DFT results

Q: What does DFT (PBEsol) give for SrRhNi (Imma) (on the lattice of CaRhNi)?
A: The DOS within ~0.2 eV of EF is 0.740 states/eV per atom, the intraband plasma frequency ωp (isotropic average) is 3.902 eV and the mean ρ0 × λ over crystal directions is 12.93 10⁻¹⁶ Ω m².

Task: estimate the vdW-DF3-opt2 result for CdHg2ZnTe3S (Pm) (remark: doubtful: it includes the strain energy of another functional's geometry).
Answer: formation energy per atom -0.28 eV per atom

Q: What does PET-OMat-S (machine-learned potential) give for Ba (Im-3m) (-3% biaxial strain in the (001) plane)?
A: The elastic strain energy is 1.001 meV per atom and the mean biaxial stress (tension positive) is -0.409 GPa.

Q: What does DFT (PBEsol) give for PdNiAgIn2 (P3m1)?
A: The mean atomic volume is 17.7 Å^3/atom.

Q: What does DFT (PBEsol) give for Al3PAs2 (I-4m2)?
A: The mean atomic volume is 22.0 Å^3/atom.

Q: What does DFT (r2SCAN) give for Rb2NaAgTiS4 (C222) (keeping the Rb2NaAgTiSe4 lattice)?
A: The mean high-frequency relative permittivity is 3.484 and the static refractive index n(0) averaged over directions is 1.867.

Task: estimate the SCAN result for NiSnSb (F-43m).
Answer: DOS within ~0.2 eV of EF 0.566 states/eV per atom and Fermi-surface average of vF 7.190 10⁵ m/s

Q: What does hybrid DFT (HSE06) give for Mg3BN3 (P6_3/mmc)?
A: The calculated band gap is 2.59 eV.

Task: estimate the hybrid DFT (HSE06) result for Be4Si3CN8 (C2) (-3.6% [001] uniaxial strain, lateral dimensions fixed).
Answer: calculated smallest valence-to-conduction band gap at the same k-point 5.049 eV

Task: estimate the DFT (r2SCAN) result for ScSeF (P4/nmm).
Answer: hole effective mass (harmonic mean over directions) 0.470 m₀

Q: What does DFT (r2SCAN) give for Sr5Bi2O2 (P4/mmm)?
A: The mean atomic volume is 29.0 Å^3/atom.

Q: What does PET-OMat-S+D3(BJ) (machine-learned potential) give for Ga2Al2BAs5 (R3m) (+1% equibiaxial strain in (10-10))?
A: The mean atomic volume is 21.3 Å^3/atom.

Q: What does DFT (r2SCAN) give for CuPtF6 (R-3) ([0001] axis strained uniaxially by +1%)?
A: The net spin moment is 0.12 μ_B/atom.

Task: estimate the DFT (PBEsol) result for CaLaIrZn (Amm2).
Answer: lowest optical-branch frequency at the BZ center (negative for an imaginary mode) 78.42 cm-1, electron-phonon coupling parameter 0.412 and electronic mean free path ℓ at 300 K 4.806 nm

Task: estimate the DFT (PBEsol) result for Na2BiH (I4mm) (remark: doubtful: the cell is unstable against strain in DFT).
Answer: C11 33.52 GPa, C12 5.58 GPa, C13 8.19 GPa, C33 25.98 GPa and C44 -10.78 GPa

Q: What does optB86b-vdW give for ScZrZn2 (P4/mmm)?
A: The DOS within ~0.2 eV of EF is 0.933 states/eV per atom and the Fermi-surface average of vF is 2.269 10⁵ m/s.

Task: estimate the DFT (PBEsol) result for Ta3NbAs4P4 (P1).
Answer: polycrystalline shear wave velocity 3.472 km/s and θD^el 447.6 K

Task: estimate the B1WC result for CoAsO4 (C2/m) (under 6 GPa pressure).
Answer: calculated smallest valence-to-conduction band gap at the same k-point 3.724 eV

Task: estimate the hybrid DFT (HSE06) result for Hf3Al2B4 (R32) ([1-100] axis strained uniaxially by -1.6%).
Answer: calculated band gap 0.00 eV

Q: What does DFT (r2SCAN) give for La2SbTe (C2/m)?
A: The DOS within ~0.4 eV of EF is 0.477 states/eV per atom and the maximum phonon frequency at Γ (simulation cell) is 145.2 cm-1.

Q: What does MACE-MPA-0 (machine-learned potential) give for IrO2 (P42/mnm)?
A: The lowest optical-branch frequency at the BZ center (negative for an imaginary mode) is 132.2 cm-1.

Task: estimate the PET-MAD-S 1.6 (machine-learned potential) result for ordered Hf0.2Zr0.8 (Immm) (+2% (010) biaxial strain, out-of-plane dimension fixed).
Answer: lowest optical-branch frequency at the BZ center (negative for an imaginary mode) 72.13 cm-1

Q: What does DFT (PBEsol) give for ordered LaSe1.5S0.5 (Imm2)?
A: The polycrystalline shear wave velocity is 1.980 km/s and the θD^el is 217.7 K.

Task: estimate the SCAN+rVV10 result for AgNi2Sn (P4/mmm).
Answer: DOS within ~0.2 eV of EF 0.644 states/eV per atom and Fermi-surface average of vF 3.764 10⁵ m/s